DFT results

crystal	space group	method	calculated electronic band gap [eV]
O10SbTa3	Pmm2	PBEsol	1.3
GeO3S	P2_1/m	HSE06@PBE	4.4